Simulation summary

With r2SCAN+rVV10, we obtain for AsLiO5Ti (P21/c) an energy of formation of -2.4 eV/atom.
With r²SCAN, we obtain for TiW4 (I4/mmm) a net moment of 0.0 μB/atom.